Ca2BiTaO6 [R-3] | r2SCAN+D3(BJ)-ATM | hole conductivity effective mass (directional harmonic mean): 0.569 m_0
Heusler HfCo2Ga, -3% uniaxial strain along [111] | HSE (remark: doubtful; without LO-TO splitting) | highest Γ-point phonon frequency: 235 cm^-1
RbLi2BN2 [I4/mmm], on the lattice of KLi2BN2 | r²SCAN | mean NN distance: 1.853 Å | average nearest-neighbor distance at the 22-coordinate Rb site: 3.005 Å
Cs2MoF5 [P4/mmm], +1.5% biaxial strain in the (001) plane | HSE (remark: not the ground state) | net magnetization: 0.38 μB/atom